Calculated properties

Potassium diffusing by the vacancy mechanism in Hf in P63/mmc, no. 194 (occupying the Hf lattice site, associated with a missing Hf atom) was studied in r²SCAN (remark: this method missed its lab check on differences between solutes), where its activation energy of diffusion with equilibrium vacancies equals 3.15 eV and its activation energy of diffusion at a fixed vacancy concentration equals 0.63 eV.
An H atom (neighbours Ga at 1.54 Å (which has 3 O); nearest O at 2.61 and 2.86 Å) at an O vacancy holding one H (charge -1; as H on metal; the missing O was bonded to 3 Ga; nearest metals Ga at 1.8 Å, Ga at 1.8 Å, Ga at 1.9 Å, Zn at 3.6 Å and Ga at 3.6 Å) in Ga-Zn-O in the amorphous phase (Ga:Zn at. ratio 5:1) was studied in LAK on r²SCAN geometries (remark: such values missed their lab check, which had only other elements; a learned potential made the glass; metals trap two of the electrons), where its nuclear quadrupole coupling constant C_Q of ²H equals 0.083 MHz and its η (EFG) equals 0.09.
Sn on Hf's site next to Zr on Hf's site in monoclinic HfO2 in P21/c (charge -1, spin 1/2, about C1 symmetry, nucleus: O with 2 Hf at 2.01 to 2.10 Å and 1 Sn at 2.07 Å, 2.07 Å from the atom with the most spin) was studied in HSE06 (remark: this charge is never the stable one), where its spin-up minus spin-down p occupation in the atom's PAW sphere equals 0.046 electrons.
The band of the Ir-C stretch of CH3 bonded to Ir (one mode per cell) at the reacting site before the step Me* + H* → CH4 (earlier: CH4 dissociates at a bond to H) on bare Ir(111) surface (1.0 nm² supercell) was studied in r²SCAN+rVV10 (remark: not checked against measurements), where its per-cell infrared absorption intensity for light polarized normal to the surface equals 0.1 km/mol.
Within r²SCAN+rVV10, Re_6 on ML 1T-HfS2 (energetically preferred flat adsorption geometry) (remark: the flat form isn't level) is found to have a shortest Re-Re bond length in the cluster of 2.24 Å, a shortest bond length to surface S of 2.25 Å, a cluster net charge from Bader analysis of 1.21 e, a total Hirshfeld spin moment of the cluster of 0.1 μB and an adhesion energy relative to the free cluster frozen in its supported geometry (positive = bound) of 7.47 eV.
Within harmonic transition-state theory on r²SCAN+rVV10//rev-vdW-DF2, the reaction MoOF4* → MoF4* + O* on Mo(110) precovered with 14.3 Al per nm² (1.12 nm² cell) (remark: the same calculation in rev-vdW-DF2 missed its lab check on clean surfaces' barriers; the barrier may be far too high, as the path may not begin at the reactant's lowest pose; the barrier may be far too high, as the top wasn't joined to the reactant; no saddle, as the path falls straight to the products; may be too fast, as any rise to the separated fragments isn't counted) is found to have a log10 of the reactive sticking probability at 300 °C of 0.0.
Within one-shot HSE06 on r²SCAN+rVV10 orbitals and geometries, a slab model of the orthorhombic Pca21 Hf0.5Zr0.5O2 (111) surface (free-standing, 6 cation layers) (polar axis c, Hf and Zr in alternate planes, 1×2 cell, with 2 × (OH⁻ added on the positive face and H⁺ added on the negative face), doped with 1 Si for Hf per 91 Å² cell, dopants in the outermost cation layer at the polarization's positive face) (remark: not checked against measurements; includes a lasting rearrangement of the host) is found to have a Si solution energy E_sol (α-cristobalite as source, monoclinic HfO2 as by-product) of 0.813 eV per Si.
Within r²SCAN+rVV10//rev-vdW-DF2, CH2NC(a) → CHNC(a) + H(a) on RuAl(110)-Al/Ru (remark: not checked against measurements; the slab's lower magnetic state isn't used) is found to have a ΔE_r (each adsorbed species calculated separately) of -0.30 eV.
Within r²SCAN + transition-state theory with a kT/h prefactor, near-interfacial oxygen vacancy in the Al2O3/Al0.25Ga0.75N(0001) system (1.1 Å into the amorphous Al2O3 from interface 1, the Ga face, (0001), of Al0.25Ga0.75N against Al2O3, total charge +2, reaction: H in the O vacancy + H on a nearby anion → the vacancy + H2) (remark: one path at one site in one model; not checked against measurements) is found to have a log10 of the backward rate constant in s⁻¹, including ZPE correction, at 125 °C of 10.1 and a log10 of the backward rate constant in s⁻¹, including ZPE correction, at 400 °C of 11.5.
In-La co-doped h-BN-like AlN (4.17% In, 4.17% La of cation sites), constrained to be planar (cell and ions relaxed to zero stress, single Al44In2La2N48 SQS cell) was studied in HSE06 on r²SCAN+rVV10 geometries (remark: this method missed its lab check), where its calculated E_g (counting any defect levels) equals 3.73 eV.
Within RPBE, diffusion of the interstitial Al along the (11-22) twin boundary in WC-type TaN (remark: not checked against measurements; some host atoms leave their sites in the lowest form) is found to have a migration barrier along [1-100] of 2.50 eV, a migration barrier along [11-2-3] of 0.75 eV, a lowest activation energy for migration along the boundary minus that in the bulk of -1.52 eV and a migration barrier in the easiest direction minus the bulk's, plus the segregation energy of -10.49 eV.
P replacing Ru at the coincidence interface between RuAl(110) and Ti(0001) (Γ = 1/1.26 atoms/nm², 10:18 interface supercell, twisted by 5.3°, Ti lattice strained -2.2% and -4.2%) was studied in RPBE (remark: not checked against measurements; an idealized interface, with no sites tried inside the Ti), where its min E_seg vs. substitutional solute in bulk RuAl (E_seg < 0: segregation favored) equals -0.38 eV.
A Ga atom (bonded to 4 O; 2.95 Å from the defect) (the higher in coupling of 2 such) at an O vacancy (charge +2; the missing O was bonded to 1 In and 2 Ga; nearest metals Ga at 1.7 Å, In at 2.3 Å, Ga at 2.9 Å, Ga at 3.0 Å and In at 3.5 Å) in amorphous In-Ga-Zn oxide (In:Ga:Zn = 3:2:1) was studied in r²SCAN (remark: such values missed their lab check; a learned potential made the glass), where its ⁷¹Ga C_Q equals 20.1 MHz and its η (EFG) equals 0.50.
Within r²SCAN+rVV10, the band of the twist of CH2 bonded to C and N (mixed with the rock of CH3 bonded to C; the lower in wavenumber of 2 such; one mode per cell) at the reacting site before the step (O)2Hf(NEtMe)2* + H2O → (O)2Hf(NEtMe)(OH)* + HNEtMe (earlier: Hf(NEtMe)4 binds at O-H and loses NEtMe as HNEtMe, then the grafted group loses NEtMe as HNEtMe to another O-H) on amorphous SiO2 with a surface OH density of 4.1 nm⁻² (1.5 nm² supercell) (remark: such values missed their lab check in r2SCAN+rVV10; one small patch, and a learned potential made the glass) is found to have a harmonic frequency ω of 1286 cm⁻¹.
A Cl atom (bonded to Ti of the surface) of reacted SiMe2Cl2 (split into C2H6ClSi (on Si and Ti) and Cl (on Ti)) on pristine C54 TiSi2(001) (adsorbate coverage of 0.64 per nm²) was studied in r²SCAN on r²SCAN+rVV10 geometries (remark: the thin slab distorts; the surface is metastable, as it has a lower form; other products may be lower), where its ground-state QTAIM charge of Cl equals -0.66 e, its Bader charge of Cl with the core hole (hole charge included) equals -0.02 e and its extra electrons in the adsorbate's Bader volumes with the core hole relative to the ground state (overestimate of charge transfer) equals 0.43.
CdCl2 on GaSe (antiparallel heterobilayer, AbbA BaC stacking) (stacking order: bottom → top, anions: uppercase, in-plane lattices: strained to match) was studied in rev-vdW-DF2 (remark: not checked against measurements), where its electrostatic potential difference (vacuum above minus vacuum below) equals 26.3 mV, its interlayer C-mode frequency (rigid-layer approximation) equals 13.9 cm⁻¹ and its rigid-layer breathing mode frequency equals 28.4 cm⁻¹.
CoAl in Pm-3m (in tension along [100], other stresses relaxed) was studied in r²SCAN (remark: run without spin, though a magnetic state lies lower at the highest stress), where its lowest normal-mode frequency of a small supercell at tensile strain ε = 22.5% (centre-of-mass translations omitted, negative for an unstable mode) equals 1.58 THz and its lowest normal-mode frequency of a small supercell at tensile strain ε = 25% (centre-of-mass translations omitted, negative for an unstable mode) equals 0.89 THz.
Within RPBE on r²SCAN+rVV10 geometries, the SrVO3(001)/Pca2_1-Hf0.5Zr0.5O2(001)/SrVO3(001) heterostructure in short circuit with VO2 electrode termination at both interfaces (8 cation planes thick, ordered alloy, cubic perovskite SrVO3 strained to fit the film, abrupt single-domain model, polarization counted from cubic fluorite) (remark: the same calculation in r2SCAN+rVV10 missed its lab check; the electrode is strained by up to 6.8%; an electrode reconstructed; sensitive to spin; includes any change in the interface's bonding) is found to have an n-type Schottky barrier for P away from the electrode relative to P toward it of -0.36 eV.
Within r²SCAN+rVV10, a regular Ga–O bond near the Al2O3/GaN(0001) interface (0.1 Å into the amorphous Al2O3 from interface 1, the Ga face, (0001), of GaN against Al2O3, total charge 0, reaction: among the atoms of Ga-O + HF, a step that breaks Ga-O, Al-F, O-H and Al-F and forms Ga-F, O-H, O-Al and O-Al) (remark: one path at one site in one model; not checked against measurements) is found to have a reaction energy of 1.34 eV.
The etch step (*Si)2(*SiH)Si(NH2) + H2O(g) → (*Si)2Si(NH2)(OH) + *SiH2 (H2O breaking the Si-Si dimer bond) on slab of Si(100)-(2×1) with one NH2 and one H bonded to every dimer, NH2 lining one side of the row and H the other (1.18 nm² supercell) was studied in r²SCAN+rVV10 (remark: its k-points omit Γ, so the gap may be too wide), where its calculated pre-reaction bandgap of the thin slab with surface states equals 1.52 eV and its calculated thin-slab E_gap incl. surface states after reaction and desorption of any volatile product equals 1.57 eV.
the reaction AlH(CH3)2Cl* → Al(CH3)2Cl* + H* on Al-terminated NiAl(100) was studied in harmonic transition-state theory on rev-vdW-DF2 (remark: this method missed its lab check on barriers), where its log10 of the backward rate constant in site⁻¹ s⁻¹ at 300 °C and unit coverages equals 5.8.
Cadmium incorporated on the antimony sublattice (CdSb) in stibnite Sb2S3 (Wyckoff position 4c, coordinated by 6 S at an average distance of 2.84 Å) was studied in r²SCAN+rVV10 with HSE06 band edges (remark: this method missed its lab check), where its most positive thermodynamically stable charge state equals 1 e and its lower limit of the stable charge states equals -1 e.
Within r²SCAN ΔSCF, an In atom (neighbours O at 2.06, 2.19, 2.21 and 2.39 Å; H at 1.77 Å; nearest metal Zn at 3.18 Å; 1.72 Å from the defect) at an O vacancy holding one H (charge +1; as H on metal; the missing O was bonded to 1 In, 1 Ga and 1 Zn; nearest metals In at 1.7 Å, Zn at 2.1 Å, Ga at 2.4 Å, In at 3.2 Å and In at 3.4 Å) in amorphous In-Ga-Zn-O (In:Ga:Zn = 2:3:1) (remark: not checked against measurements; a learned potential made the glass; includes a lasting rearrangement of the glass; without the cell's charged background, about 0.2 eV higher per unit of positive charge) is found to have an In 3d core-level binding energy shift relative to the In average in the defect-free film of 0.34 eV.
Within r²SCAN, Zn at the coincidence interface of Cu(001) with TiN(001) (most stable site, one solute atom per 0.83 nm², matched at 13:9 surface cells, rotated by 33.7°, TiN strained by 1.5% and 1.5%) (remark: an idealized interface, with no sites tried inside the TiN) is found to have a shortest Zn-Cu distance from the solute of 2.47 Å, a net atomic charge of the Zn solute (Bader) of 0.32 e and a Voronoi atomic volume of segregated Zn of 13.6 Å^3.